With PBEsol on HSE06 geometries, we obtain for the Ge_{In}–Zn_{In} pair in c-In₂O₃ (charge +1, spin 1/2, on the In site with 6 O at a mean 2.18 Å and the In site with 6 O at a mean 2.19 Å, about C1 symmetry) (remark: a lower, rearranged state exists) a total net spin on germanium atoms of 0.00 electrons, a total net spin on indium atoms of -0.01 electrons, a total net spin on oxygen atoms of 0.97 electrons and a total net spin on zinc atoms of 0.05 electrons.
Calculations on a vanadium interstitial defect in zincblende SiGe (an ordered alloy, charge +1, spin 2, about Td symmetry) with DD-PBE0 on HSE06 geometries (remark: the ground state is unsure; a mean over unlike nuclei or directions) yield a total net spin on germanium atoms of 0.71 electrons, a total net spin on silicon atoms of 0.66 electrons and a total net spin on vanadium atoms of 2.62 electrons.